## Co(0001) with no preadsorbed species, band of the rock of CH3 bonded to C (mixed with the C-C stretch of CH3 bonded to C; one mode per cell) at the reacting site after the step EtSH → SEt* + H* (EtSH dissociates at a bond to H), 0.8 nm² cell
DFT-PBEsol results
remark: not checked against measurements; the product may have lower forms
infrared intensity (per cell, field normal to the surface): 5.4 km/mol

## gaseous As(OEt), name: ethoxoarsenic
ωB97M-V//ωB97X-D3(BJ) results
As 4p share of the orbital emptied by vertical ionization: 79 %
O 2p share of the orbital emptied by vertical ionization: 18 %
root-mean-square radius of the orbital emptied by vertical ionization: 1.6 Å

## asymmetric Σ3 (771)/(113) tilt boundary about [11̄0] in rock-salt-structured TiN
RPBE results
remark: not checked against measurements
grain boundary energy: 1.382 J/m²

## native cobalt oxide, modelled as wurtzite CoO(0001) with 5.7 bridging OH/nm², reaction OH* + EtOH → OEt* + H2O (EtOH = ethanol), 1.40 nm² cell
rev-vdW-DF2//r2SCAN+rVV10 results
remark: not checked against measurements; this method nearly closes the oxide's gap
reaction energy (from the separated reactants to the adsorbed products): -1.27 eV
reaction energy (from the separated reactants to the separated products): 0.08 eV
reaction energy (from the separated reactants to the separated products, with the surface annealed): -0.14 eV
desorption energy of the gaseous product: 1.35 eV

## gas-phase reaction Ru(dmbd)(CO)2 + Si(NH2)(OSiH3)3 → RuH(NHSi(OSiH3)3)(dmbd)(CO)2, second reactant: a molecular model of an amino group on oxide; surface modeled: silicon oxynitride; dmbd: 2,3-dimethylbutadiene
ωB97X-D3(BJ) results
activation entropy at 298 K and 1 bar (from separated reactants, singlet path): -234.1 J/(mol K)
zero-point contribution to the activation enthalpy (from separated reactants, singlet path): -3.9 kJ/mol

## amorphous In-Ga-Zn-O (In:Ga:Zn = 1:3:2), O atom (neighbours Ga at 1.85 Å (which has 4 O), Ga at 1.89 Å (4 O), Ga at 1.96 Å (5 O)), defect-free, quenched sample 4, 1 eV broadening, energy scale calibrated to ZnO's measured peak
r2SCAN with half a core hole results
remark: not checked against measurements; a learned potential made the glass
peak cross-section of the O K-edge absorption (1st of 2 peaks): 1.45 Mb
peak cross-section of the O K-edge absorption (2nd of 2 peaks): 0.99 Mb

## W(110) (bare) against a-Si₃N₄ terminated by NH₂ at 4.3 per nm² and NH at 4.3 per nm², initial uptake of MoF6 after the inhibitor aniline (100 Pa; a full layer wherever it stays), precursor at 10 Pa
transition-state theory on optB88-vdW//r2SCAN+rVV10 (no better than guessing on published processes) results
remark: r2SCAN+rVV10 missed its lab check on sticking probabilities; first steps on ideal surfaces, not a film's selectivity; one patch of a glass that a learned potential made; the slab has a lower form; this approach missed its lab check on selectivity; uptake on W(110) may be too high
log10 of the uptake rate on W(110) over that on Si3N4 (250 °C): 0.5
log10 of the uptake rate on W(110) over that on Si3N4 (400 °C): 1.8

## amorphous SiO₂ film surface with an areal OH density of 4.1/nm², bis(2,4-dimethylpentadienyl)ruthenium adsorbed on a full inhibitor layer of acetic acid (bound by AcOH + OH* → C2H3O2* + H2O; 3.4 per nm²), less one molecule per cell,, 1.45 nm² cell, gas at 10 Pa
transition-state theory on r2SCAN+rVV10 results
remark: not checked against measurements; one patch of a glass that a learned potential made; the slab has a lower form; with estimated vibrations
log10 of the equilibrium fractional coverage by the intact molecule, ignoring reactions (250 °C): -8.5

## W (110), bare, reaction MoO2(acac)2 → MoO(acac)2* + O* (MoO2(acac)2 = bis(acetylacetonato)dioxomolybdenum), 1.48 nm² cell, gas at 10 Pa
transition-state theory on r2SCAN+rVV10 results
remark: this method missed its lab check on sticking probabilities; a higher saddle may lie on the way; other bonds change too; the adsorbed molecule has a nearly broken bond; the saddle may be that of another motion; with estimated vibrations
log10 of the prefactor of the reaction from the adsorbed state in s⁻¹ (250 °C): 12.4
log10 of the rate constant of the reaction from the adsorbed state in s⁻¹ (250 °C): 11.8

## amorphous In-Ga-Zn oxide (In:Ga:Zn = 2:1:1), In atom (bonded to 5 O at 2.08 to 2.20 Å), defect-free, quenched sample 6
DFT (r2SCAN) results
remark: such values missed their lab check, which had only other elements; a learned potential made the glass
quadrupole coupling C_Q of ¹¹⁵In: 74 MHz
field-gradient asymmetry η: 0.77

## otherwise Cl-covered Si(001)-2×1, reaction H* + H* → H2(g) (recombinative desorption) at the two atoms of one dimer (Si-H and Ge-H), 2.36 nm² cell
r2SCAN+rVV10 results
remark: this method missed its lab check on barriers; a higher saddle may lie on the way; other bonds change too; the surface rearranged as it relaxed
activation barrier: 2.25 eV
reverse barrier (from the adsorbed products): 0.46 eV

## substitutional Si on one Al site 5.7 Å below the Al-terminated NiAl(100) surface
r2SCAN+rVV10 on rescaled rev-vdW-DF2 geometries results
remark: the same calculation in rev-vdW-DF2 missed its lab check on pure metals; the clean slab may be magnetic
substitution energy (Si taken from solid Si, Al returned to solid Al): 0.37 eV

## amorphous In-Ga-Zn-O (In:Ga:Zn = 4:2:3), Zn atom (bonded to 4 O; 2.52 Å from the defect) at interstitial H (charge +1; as a hydroxyl; nearest metals Zn at 2.5 Å, In at 2.6 Å, In at 2.9 Å, In at 3.1 Å and Ga at 3.2 Å)
LAK on r2SCAN geometries results
remark: such values missed their lab check; a learned potential made the glass
quadrupole coupling C_Q of ⁶⁷Zn: -20.2 MHz

## hexagonal cadmium sulphide, N_S defect
r2SCAN+rVV10 results
remark: this charge state isn't settled
Bader charge of the N atom (defect charge +3): -1.10 e
Bader charge of the N atom (defect charge +2): -1.17 e
Bader charge of the N atom (defect charge 0): -1.20 e
Bader charge of the N atom (defect charge -1): -1.36 e

## gas-phase reaction Mo(CO)5(CNMe) → Mo(CO)5 + CNMe, CNMe: methyl isocyanide
a collision-limit estimate on r2SCAN-D4//PBE0-D3(BJ) results
remark: not checked against measurements
log10 of an upper bound on the high-pressure rate constant in s⁻¹ (200 °C): -2.2
log10 of an upper bound on the high-pressure rate constant in s⁻¹ (300 °C): 1.4
log10 of an upper bound on the high-pressure rate constant in s⁻¹ (400 °C): 4.0

## amorphous InGaZnO4 of low density (4.75 g/cm³), O atom (bonded to 1 In, 1 Ga and 2 Zn; 3.29 Å from the defect) at an O vacancy holding one H (charge +1; as H on metal; the missing O was bonded to 1 In, 2 Ga and 1 Zn; nearest metals Ga at 1.9 Å, Ga at 2.2 Å, In at 2.3 Å, Zn at 2.5 Å and Ga at 3.0 Å)
LAK on r2SCAN geometries results
remark: such values missed their lab check; a learned potential made the glass
quadrupole coupling C_Q of ¹⁷O: 2.18 MHz